Ba$_{2}$CaSeO$_{6}$ (space group Fm-3m) by DFT (PBEsol) (remark: without LO-TO splitting) → highest phonon wavenumber at q = 0 (without LO–TO splitting) 710 1/cm